First-principles data

[r2SCAN-L] Ti3S4SeTe (P3m1): N(E) within ~0.2 eV of E_F = 0.341 states/eV per atom
[PBEsol] Co-Cu compound Co5Cu (No. 10): N(E) within ~0.2 eV of E_F = 1.060 states/eV per atom, spin polarisation of the electronic states near the Fermi level = -69.69 %, largest on-site spin moment = 1.602 Bohr magnetons
[HSE06] rock-salt niobium monocarbide (No. 225), (110) plane strained biaxially by -0.8%: N(E) within ~0.2 eV of E_F = 0.289 states/eV per atom, mean magnitude of the group velocity on the Fermi surface = 10.24 10⁵ m/s
[PBEsol] Ti-Rh compound Ti5Rh (No. 12): N(E) within ~0.2 eV of E_F = 1.425 states/eV per atom
[r2SCAN+rVV10] CaCu3Si2 (calcium copper silicide) (No. 191): N(E) within ~0.2 eV of E_F = 0.342 states/eV per atom
[LDA+SOC] UWN4 (uranium tungsten nitride) (No. 123): N(E) within ~0.2 eV of E_F = 0.437 states/eV per atom
[r2SCAN] Zr5Au3 (P4/mmm): N(E) within ~0.2 eV of E_F = 0.713 states/eV per atom, arithmetic mean of the Voigt and Reuss shear moduli = 38.46 GPa, Hill Young's modulus E_H = 105.0 GPa, C11 = 178.0 GPa, C12 = 92.81 GPa, C13 = 119.2 GPa
[PBEsol] UPtSn (P-62m): N(E) within ~0.2 eV of E_F = 2.410 states/eV per atom, spin polarisation of the electronic states near the Fermi level = 72.34 %, largest on-site spin moment = 2.199 Bohr magnetons